Simulation summary

monoclinic YYbI5 (No. 12); r²SCAN+rVV10; calculated least direct gap 0.40 eV
orthorhombic BiPbCs (No. 62); r2SCAN; density 6.26 g/cm³; energy above competing phases 36 meV/atom; cohesive energy 2.31 eV/atom
TcMn2Os (P4/mmm), (100) surface; r2SCAN; surface energy 2.65 J/m²
monoclinic VAl3O7 (No. 5); r2SCAN; electronic permittivity by r2SCAN 3.65